With DFT (PBE), we obtain for Mg2Al3InS8 [R-3m] a volume of 20.1 Å³ per atom. Calculations on the (010) surface of Ni2GeSi [Pmc21] (11.5 Å film) with MACE-MPA-0 (machine-learned potential) yield a surface energy of 1.86 J/m². Calculations on the (100) surface of In5As4Sb [I-4m2] (8.8 Å film) with DFT (PBEsol) yield a mean distance to the nearest neighbour of 2.643 Å, a distance between the film's outermost nuclei of 7.310 Å and a shortest distance between two atoms of 2.607 Å. With DFT (PBE), we obtain for an Al₂GaAs₂P(010) slab [Cm, #8] (10.0 Å film) a surface energy of 0.72 J/m². Calculations on a (001) surface slab of indium (In) (about 7 Å thick, with Ag for the outermost In) with DFT (PBE) yield a mean distance to the nearest neighbour of 2.904 Å, a height between the outermost atoms of 3.318 Å and a distance from a replaced site to the nearest atom of the rest of the film of 2.904 Å. Calculations on the (111) surface of cubic SrF2 [Fm-3m] (10.0 Å film) with PBEsol+D3(BJ) yield an electron affinity of 0.53 eV. With HSE06@PBE, we obtain for an ordered Cd₀.₅Zn₀.₅Se(112̄0) slab [R3m, #160] (4.1 Å film) an ionization potential of 6.44 eV. With PBE+D3, we obtain for a 2D slab of GaAgBr₄ [C2/m, #12] (2 layers) a computed smallest direct gap of 1.250 eV. With DFT (PBE), we obtain for a PdPtSi₂(100) slab [Pmn2₁, #31] (5.3 Å film) (remark: doubtful: it includes the strain energy of another functional's geometry) a surface energy of 1.45 J/m². Calculations on an ordered In₀.₂₅Ga₀.₂₅Al₀.₅N(100) slab [I4̄, #82] (4.5 Å film) with r2SCAN meta-GGA yield an ionization potential of 4.60 eV. Calculations on a neutral fluorine-site vacancy (VF) (site 1 of 3) in ordered Rb₀.₅K₀.₅AlF₄ [Cmmm, #65] (24-atom cell, from the pure elements) with r²SCAN+rVV10 (remark: doubtful: it includes the strain energy of another functional's geometry) yield a formation energy of 7.09 eV. With DFT (PBE), we obtain for the (100) surface of IrSbTe [Pca21] (6.4 Å film) an electron affinity of 4.36 eV. Calculations on a neutral Al-on-In antisite in InAlSb2 [P-4m2] (32-atom cell) with DFT (PBEsol) yield a mean outward shift of the defect site's first shell of neighbours of -0.117 Å and a largest shift of a host atom of 0.117 Å. With PET-OMat-S (machine-learned potential), we obtain for a NiPdSi₂(100) slab [Pmn2₁, #31] (10.2 Å film) a surface energy of 1.35 J/m². Calculations on a neutral indium-site vacancy (VIn) in ZB indium(III) arsenide (32-atom cell) with DFT (PBEsol) (remark: doubtful) yield a net spin moment of the cell of 0.337 μB and a largest spin moment on one atom of 0.020 μB. Calculations on Ti5Al [P-62m] with MACE-MPA-0 (machine-learned potential) yield a volume of 16.8 Å³ per atom. Calculations on a 2D slab of ordered YCI₀.₅Br₀.₅ with PET-OMAD-S (machine-learned potential) yield an energy of mixing from YCBr and YCI as such sheets of 0.793 meV/atom. With DFT (PBEsol), we obtain for CoFe₂Mn₂ [C2/m, #12] a net magnetic moment of 1.60 μB per atom. Calculations on a 2D slab of Bi₂Te₂Se [R3̄m, #166] (2 layers) with DFT (PBE) yield an ionization potential of 5.05 eV. Calculations on P substituting for Ge (site 3 of 5) in Sn3Si3CGe5 [P3m1] (1 in 15) with DFT (PBE) (remark: doubtful: it includes the strain energy of another functional's geometry) yield a substitution energy of 0.56 eV. Calculations on a gallium atom occupying a lead lattice site (GaPb) in Pb₃La₄ [I4̄3d, #220] (1 in 12) with r2SCAN meta-GGA yield a density of states within about 0.4 eV of the Fermi level of 0.566 states/eV per atom. With rev-vdW-DF2, we obtain for MoHfS₃Te [P3m1, #156] a lattice constant a of 3.439 Å and a lattice constant c of 12.55 Å. With DFT (PBEsol), we obtain for a (110) slab of radium (Ra) [Im3̄m, #229] (7.2 Å film) a surface energy of 0.31 J/m². Calculations on MoW₂ [Fmmm, #69] with DFT (PBEsol) yield a computed band gap of 0.00 eV. Calculations on a NiIrSi₂(010) slab [Pmc2₁, #26] (6.0 Å film) with DFT-LDA yield a work function of 4.79 eV. Calculations on the (010) surface of Sn2PbSi [P21/m] (4.4 Å film) with DFT-LDA (remark: doubtful: it includes the strain energy of another functional's geometry) yield a surface energy of 0.61 J/m². With PET-OMat-S (machine-learned potential), we obtain for TiTaSi₂ [Cmmm, #65] a formation energy of -0.37 eV per atom. Calculations on As substituting for C in Al2CS [R3m] (under -2% of biaxial strain in the (0001) plane (on the ordered crystal's own axes), 1 in 7) with DFT-LDA yield a computed widest gap near the Fermi level of 0.596 eV and a computed gap between filled and empty levels of 0.000 eV. With SevenNet-0 (machine-learned potential), we obtain for the (110) surface of rock-salt ZrN [Fm-3m] (8.1 Å film) a surface energy of 2.12 J/m². Calculations on a rutile germania(100) slab [P4₂/mnm, #136] (4.4 Å film) with PBEsol+D3(BJ) (remark: doubtful: it includes the strain energy of another functional's geometry) yield a surface energy of 1.46 J/m². With HSE06@PBE, we obtain for an ordered In₀.₅Ga₀.₂₅Al₀.₂₅P(112̄0) slab [P3m1, #156] (8.1 Å film) a computed band gap of 2.44 eV. In experiments on bulk In0.5Ga0.25Al0.25P (alloy, F-43m), the band gap is 2.25 eV (disordered alloy, at direct-indirect crossover composition). Calculations on a MnSb₄(110) slab [C2/m, #12] (11.8 Å film) with DFT (PBE) yield a mean distance to the nearest neighbour of 2.676 Å, a distance between the film's outermost nuclei of 11.24 Å and a shortest distance between two atoms of 2.610 Å.